Computed values

Within r2SCAN, nitrogen vacancy near the a-Al2O3/a-Si3N4 interface (3.1 Å deep in the a-Si3N4 layer measured from interface 2, bonded to 3 Si) (remark: one site in one model; a metastable level in HSE06; not converged with the cell's size; the same calculation in HSE06 missed its lab check) is found to have a transition level above valence band of amorphous Si3N4 (+1/0) of 2.45 eV.